Relaxed structures from a DFT study of C at the Σ3 (110) twist grain boundary in bcc W

They can include metastable forms and reference structures, such as a clean host or a free molecule. Learned potentials proposed many of the starting structures, and made any amorphous part.

A bicrystal and its third vector (CW156), relaxed in r2SCAN:
157
Lattice="7.7624 5.4888 0.0103 -7.7624 5.4888 -0.0083 3.9164 0.0052 29.3553" pbc="T T T"
W 1.291 1.838 2.204
W 3.882 2.753 2.22
W -1.29 3.668 2.194
W 1.291 4.581 2.205
W -3.88 5.497 2.212
W 3.882 5.498 2.221
W -1.29 6.412 2.195
W 6.473 6.413 2.204
W 1.291 7.326 2.205
W 3.882 8.242 2.221
W -1.29 9.157 2.195
W 1.291 10.07 2.204
W 0 2.753 4.428
W 2.586 3.67 4.444
W -2.586 4.58 4.434
W 5.177 4.581 4.444
W 0 5.498 4.43
W 7.763 5.497 4.438
W -5.176 6.415 4.436
W 2.586 6.415 4.444
W -2.585 7.325 4.436
W 5.177 7.325 4.444
W 0 8.242 4.431
W 2.586 9.159 4.444
W 1.292 1.839 6.685
W 3.881 2.753 6.685
W -1.29 3.666 6.673
W 1.293 4.585 6.685
W -3.881 5.497 6.677
W 3.882 5.496 6.687
W -1.291 6.411 6.677
W 6.472 6.411 6.685
W 1.293 7.329 6.687
W 3.881 8.24 6.686
W -1.29 9.156 6.678
W 1.292 10.072 6.686
W 0.005 2.752 8.919
W 2.586 3.67 8.927
W -2.585 4.578 8.913
W 5.179 4.583 8.925
W 0.006 5.496 8.924
W 7.766 5.497 8.933
W -5.178 6.415 8.915
W 2.585 6.411 8.928
W -2.584 7.326 8.913
W 5.179 7.323 8.927
W 0.001 8.24 8.926
W 2.586 9.156 8.93
W 3.872 2.768 11.134
W -3.881 5.503 11.137
W -1.293 6.413 11.149
W 3.878 8.23 11.141
W 1.293 1.84 11.164
W -1.278 3.658 11.151
W 6.476 3.668 11.173
W 1.289 4.588 11.167
W 3.885 5.499 11.157
W 6.48 6.408 11.169
W 1.289 7.322 11.169
W 1.294 10.071 11.16
W -2.646 4.455 13.292
W -2.602 7.336 13.339
W 2.604 0.933 13.383
W 2.612 3.683 13.391
W 5.186 4.581 13.394
W 2.611 6.42 13.395
W 5.187 7.279 13.393
W 2.596 9.147 13.388
W 0.011 2.76 13.457
W -0.003 5.529 13.471
W 7.782 5.5 13.47
W 0.03 8.287 13.458
C -1.908 5.85 14.589
W 3.917 2.8 15.726
W -3.811 5.532 15.706
W 3.927 5.501 15.722
W 3.936 8.249 15.726
W 1.337 0.936 15.784
W 1.353 3.662 15.792
W 6.523 4.583 15.795
W 1.344 6.427 15.798
W -1.212 7.339 15.834
W 6.523 7.281 15.798
W 1.337 9.177 15.79
W -1.169 4.457 15.878
W 2.658 1.836 18.014
W 0.07 2.744 18.039
W -2.537 3.66 18.019
W 5.235 3.67 18.016
W 2.653 4.585 18.023
W 0.066 5.505 18.036
W 7.825 5.501 18.033
W -2.521 6.414 18.025
W 5.23 6.411 18.021
W 2.655 7.332 18.016
W 0.075 8.259 18.048
W 2.658 10.079 18.012
W -3.82 5.497 20.25
W 3.946 2.753 20.256
W 1.361 3.669 20.251
W -1.228 4.58 20.258
W 6.531 4.585 20.266
W 3.944 5.498 20.257
W 1.361 6.416 20.259
W 9.123 6.412 20.264
W -1.229 7.328 20.261
W 6.532 7.325 20.265
W 3.942 8.242 20.261
W 1.36 9.16 20.256
W 2.653 1.839 22.493
W 0.067 2.754 22.501
W 5.242 3.671 22.505
W 2.654 4.582 22.495
W 0.067 5.499 22.503
W 7.829 5.499 22.51
W -2.521 6.416 22.497
W 5.242 6.416 22.506
W 2.653 7.327 22.497
W 0.066 8.244 22.504
W 5.241 9.159 22.506
W 2.653 10.073 22.498
W 3.947 2.753 24.73
W 1.356 3.669 24.737
W -1.224 4.582 24.736
W 6.537 4.584 24.747
W -3.816 5.498 24.722
W 3.946 5.497 24.73
W 1.356 6.414 24.739
W 9.119 6.413 24.748
W -1.225 7.328 24.738
W 6.537 7.327 24.746
W 3.947 8.242 24.731
W 1.357 9.157 24.739
W 2.663 1.827 26.946
W 2.663 4.571 26.946
W -2.53 6.422 26.947
W 2.663 7.316 26.949
W 2.663 10.059 26.948
W 0.066 2.757 27.02
W 5.233 3.678 26.957
W 0.067 5.502 27.021
W 7.829 5.501 27.029
W 5.234 6.424 26.957
W 0.067 8.246 27.021
W 5.233 9.167 26.955
W 1.354 1.839 29.334
W 3.952 2.762 29.269
W -1.216 3.693 29.334
W 6.548 3.692 29.346
W 1.355 4.582 29.335
W 9.117 4.583 29.345
W -3.811 5.506 29.263
W 3.951 5.507 29.27
W -1.215 6.436 29.337
W 6.547 6.436 29.346
W 1.354 7.327 29.336
W 3.952 8.251 29.269
